{"compound": "Au3Cu", "space_group": "P63/mmc", "system": "(10-11) surface, 10.1 Å film", "method": "GGA-PBEsol", "work function [eV]": 4.89}
{"compound": "monoclinic Co3CuAl4", "space_group": "P2/m, no. 10", "system": "(110)-oriented surface, 4.6 Å thick film", "method": "r2SCAN+rVV10", "work function [eV]": 4.64}